Calculated properties

* Sr2PtCoSi2 (P-4m2, No. 115): PBEsol+DMFT largest long-lived d-shell local moment in the paramagnetic state 0.224 μB, maximum instantaneous local moment of a d shell 1.387 μB, quasiparticle mass enhancement 1/Z 1.185
* MgLaNi2As2 (P-3m1, No. 164): PET-OMat-S (machine-learned potential) bulk modulus 100 GPa
* Sr4SeTe3 (Cmmm, No. 65): r2SCAN mean atomic volume 36.0 Å³/atom
* OsBi6O12 (R-3, No. 148): rev-vdW-DF2 E_form -1.34 eV per atom
* La3Cu2O7 (I4/mmm, No. 139): CHGNet 0.3.0 (machine-learned potential) (remark: without LO-TO splitting) highest phonon wavenumber at q = 0 (without LO–TO splitting) 583 cm-1
* TlAgMnSnI6 (R3, No. 146): HSE06 total magnetic moment per atom 0.50 μ_B/atom
* ZrSn3S4Te4 (C2): PBEsol electronic density of states near the Fermi level (within about 0.4 eV) 0.371 states/eV per atom
* NiAgCu6 (P2/m): HSEsol+SOC calculated E_gap 0.00 eV